Simulation summary

formula & system & functional & remark & result \\
\hline
ferroelectric orthorhombic HfO$_{2}$ & point defect $\mathrm{Al_{Hf}}$, charge +1, spin 1, about C1 symmetry, nucleus: O with 3 Hf at 2.04 to 2.12 Å, 2.65 Å from the atom with the most spin & DD-PBE0 on HSE06 geometries & a lower, rearranged state exists; the electron may be partly the host's own & ¹⁷O isotropic hyperfine coupling constant -1.74 MHz; ¹⁷O dipolar hyperfine coupling T (A∥ = a$_{iso}$ + 2T) -3.14 MHz; electric quadrupole interaction constant eQV_zz/h of O-17 1.09 MHz; spin density integrated over the atom's Voronoi cell 0.033 electrons \\
Ca-Ti co-doped wurtzite AlN with 8.33% Ca and 8.33% Ti on the cation sites & (0001) film, in-plane biaxial strain -1%, a single quasi-random Al$_{40}$Ca$_{4}$Ti$_{4}$N$_{48}$ configuration & DFT (r2SCAN) & not checked against measurements & a 3.152 Å; unit-cell edge c 5.066 Å \\